At the PBEsol on HSE06 geometries level, a Si vacancy (charge 0; 0.6 Å into the Si from the interface; nearest its centre are Si at 1.8 Å, O at 1.9 Å and O at 1.9 Å) in a stack of SiO2 on Si(001) (model 3) (remark: atoms' shifts narrowly missed their lab check; one small model of the interface; includes a wider rearrangement of the stack; atoms move off their sites) shows an initial-state Si 2p binding energy shift due to the defect, for a single atom 1.8 Å from the defect centre of 1.82 eV, a defect-induced O 1s core-level binding energy shift (initial-state approximation, single atom at 1.9 Å from the defect centre, lower-valued of 2 groups there) of -0.06 eV, a defect-induced initial-state O 1s binding-energy shift for one atom 1.9 Å from the defect center (higher-valued of 2 site types at that distance) of 0.02 eV, an initial-state Si 2p binding energy shift due to the defect, for a single atom 2.3 Å from the defect centre of -0.46 eV, an initial-state Si 2p binding energy shift due to the defect, for a single atom 3.0 Å from the defect centre of -0.29 eV and a defect-induced Si 2p core-level binding energy shift (initial-state approximation, single atom at 3.1 Å from the defect centre, lower-valued of 2 groups there) of 0.10 eV.